CsCl-type LiAu | DFT (r2SCAN) | average Bader charge of Li: 0.86 e | average Bader charge of Au: -0.86 e